Simulation summary

## Al2CaSrSi2O8F2 [C2, monoclinic]
DFT-HSE06 results
remark: doubtful: it includes the strain energy of another functional's geometry
energy of mixing from CaAlSiO4F and SrAlSiO4F in the C2/c structure: 1.116 meV/atom